{"formula": "rutile GeO2", "sg": "P4_2/mnm", "case": "Ir substitutional on Ge (Ir_Ge), charge +1, spin 1, about D2h symmetry, nucleus: Ir with 6 O at 1.92 to 1.93 Å, part of the defect and with the most spin", "xc": "PBEsol on HSE06 geometries", "remark": "transition-metal guests' couplings missed their lab check; much of the isotropic part may be the PAW potential's error; the PAW potential made test molecules' isotropic parts too large; the orbital term is left out, and may be large; the isotropic part lacks core polarization", "isotropic ¹⁹³Ir hyperfine coupling a [MHz]": -49.8}